Simulation summary

Ag₆AsO₈Sb [No. 195] by HISS -> bulk modulus 77 GPa
I₂O₂Pb₂Sr [No. 12], (001)-plane biaxial strain: +3% by rVV10 -> mean atomic volume 29.8 Å³/atom
Ti-Mo-Rh compound Ti₄Mo₃Rh [No. 47] by r2SCAN -> mean atomic volume 15.4 Å³/atom
CdZn₃Te₄ (cadmium zinc telluride) [No. 160] by r2SCAN (remark: without LO-TO splitting) -> highest phonon wavenumber at q = 0 (without LO–TO splitting) 192 cm^-1
Mg₂SSe₃ [No. 6] by HSE06 -> mean atomic volume 23.7 Å³/atom
K2MgPbTe4 [I-42m] by B3PW91 -> calculated band gap 1.22 eV
Be₂CdS₂Se [No. 44], -0.8% [100] uniaxial strain by LDA -> calculated smallest valence-to-conduction band gap at the same k-point 1.605 eV
SrCaSe₆ (strontium calcium selenide) [No. 81], fixed SrCaS₆ cell by r2SCAN -> lowest Γ-point phonon frequency excluding acoustic modes (imaginary reported as negative) 76.08 cm^-1, mean electronic dielectric constant ε_∞ 10.41, long-wavelength index of refraction (isotropic average) 3.226
Ta-Co compound Ta₄Co₃ [No. 191] by r2SCAN -> intrinsic resistivity at 300 K 35.9 μΩ-cm
Cu2CdPbSe2Te2 [Fmm2], at 2 GPa by r2SCAN -> lattice parameter along the a axis 8.511 Å, unit-cell edge length b 8.547 Å, lattice parameter c 11.96 Å, mass density 6.562 g/cm3, mean nearest-neighbour distance 2.510 Å, average distance from the Se site to its 4 nearest neighbors 2.547 Å
Cd₃STe₂ [No. 44] by PBEsol (remark: without LO-TO splitting) -> highest phonon wavenumber at q = 0 (without LO–TO splitting) 265 cm^-1
W-Ta compound W₅Ta₄ [No. 12] by r2SCAN+D3(BJ)-ATM -> D(E) averaged from about 0.2 eV below to about 0.2 eV above E_F 0.565 states/eV per atom
PbCdSn₂Se₄ (lead cadmium tin selenide) [No. 10] by r2SCAN -> E_form -0.52 eV per atom
AgAsBa₂O₆ [No. 87] by HISS -> calculated smallest valence-to-conduction band gap at the same k-point 2.360 eV, directional harmonic mean hole mass ⟨1/m_h*⟩⁻¹ 1.579 m0
AsTe2 [C2/m], +4.5% shear strain between [001] and [010] by vdW-DF3-opt1 -> strain energy 1.734 meV atom⁻¹, shear stress component 0.545 GPa
Hg₂Mg₂SeTe₃ [No. 156] by HSE06 -> calculated band gap 0.53 eV